{"formula": "SrCo2GeN", "sg": "Cmcm, #63", "xc": "DFT-r2SCAN", "largest atomic magnetic moment [Bohr magnetons]": 1.28, "net magnetization [T]": 0.00, "absolute value of the spin polarization at E_F [%]": 0.00, "ferromagnetic stabilization energy relative to the lowest competing magnetic order [meV per magnetic atom]": -95}
{"formula": "ilmenite-type magnesium metastannate", "sg": "R-3, #148", "xc": "HSE06+D3", "ΔE_f [eV/atom]": -2.25}